First-principles data

r²SCAN predicts that CuPdPtHf (100) (space group I-4m2, no. 119) (7.9 Å thick film) has a mean nearest-neighbour distance of 2.725 Å, a height difference between the highest and lowest nuclei in the film of 6.034 Å and a shortest interatomic distance of 2.679 Å.
r²SCAN predicts that NbTa2P (space group Cmcm, no. 63) has an a of 3.430 Å, a b of 9.639 Å, a cell length c of 7.942 Å, a ρ of 12.29 g/cm3, a mean nearest-neighbour distance of 2.548 Å and a shortest interatomic distance of 2.513 Å.
GGA-PBEsol gives neutral V_H (site 1 of 2) in CuKH2 (space group C2/m, no. 12) (32 atoms per supercell, pure elements as reference) a formation enthalpy of 1.43 eV.
AM05 gives CoRhMnTi (space group F-43m, no. 216) a V/N of 13.0 Å³/atom.
r²SCAN predicts that SnPb3TeSSe2 (space group C2/m, no. 12) has a V/N of 29.5 Å³/atom.
r²SCAN gives Cd2Na2AsP (space group P-4m2, no. 115) a G_VRH of 28.34 GPa, an isotropic Young's modulus in the Voigt–Reuss–Hill (VRH) scheme of 71.09 GPa, a mixing energy relative to NaCdAs and NaCdP in the F-43m structure of 2.833 meV per atom, a ν_H of 0.254, a longitudinal wave velocity of the polycrystalline aggregate of 4.307 km/s and a polycrystalline transverse sound velocity of 2.472 km/s.
r2SCAN+rVV10 predicts that Bi2CoHf4 (space group I4/mcm, no. 140) has a ΔH_f of -0.34 eV/atom.
GGA-PBEsol predicts that In2CuAu6 (space group P42/mnm, no. 136) has a V/N of 17.2 Å³/atom.
GGA-PBEsol gives AuHf4SiC2 (space group Amm2, no. 38) a V/N of 15.6 Å³/atom.
HSE predicts that neutral V_Sn (10-fold site) in Sn3Yb5 (space group I4/mcm, no. 140) (Sn-rich environment, 32 atoms per supercell) (remark: doubtful: it includes the strain energy of another functional's geometry) has a formation enthalpy of 2.27 eV.
HSE gives ZnCa3N (space group Pm-3m, no. 221) a DOS near E_F (about ±0.4 eV) of 0.477 states/eV per atom, a G_VRH of 34.91 GPa, an isotropic Young's modulus in the Voigt–Reuss–Hill (VRH) scheme of 84.77 GPa, a stiffness matrix element C11 of 92.94 GPa, a stiffness matrix element C12 of 27.69 GPa and a stiffness matrix element C44 of 36.51 GPa.
HSE predicts that N_O (site 1 of 4) in ZnK2Si2O6 (space group C2221, no. 20) (substitution level 1/24) (remark: doubtful) has a calculated max. energy gap near E_F of 2.919 eV.